DFT results

formula, system, functional, remark, ⁷¹Ga quadrupolar coupling constant C_Q [MHz], quadrupolar asymmetry
amorphous oxide of In and Ga in the atomic ratio 1:5, "Ga atom (bonded to 4 O at 1.84 to 1.91 Å) (the lower in coupling of 2 such), quenched structure 8, no defects", r2SCAN, such values missed their lab check; a learned potential made the glass, -17.7, 0.70
amorphous Ga-Zn oxide (Ga:Zn = 5:1), "Ga atom (bonded to 4 O; 3.95 Å from the defect) at interstitial H (charge -1; as a hydroxyl; nearest metals Ga at 2.2 Å, Zn at 2.5 Å, Ga at 2.5 Å, Ga at 2.7 Å and Ga at 3.1 Å)", r2SCAN, such values missed their lab check; a learned potential made the glass; metals trap two of the electrons; includes a lasting rearrangement of the glass, -20.7, 0.83
amorphous Ga2O3, "Ga atom (bonded to 5 O; 3.27 Å from the defect) at interstitial H (charge -1; as H on metal; nearest metals Ga at 1.5 Å, Ga at 2.4 Å, Ga at 3.1 Å, Ga at 3.2 Å and Ga at 3.3 Å)", r2SCAN, such values missed their lab check; a learned potential made the glass; usually not the lowest form at this charge, 7.6, 0.62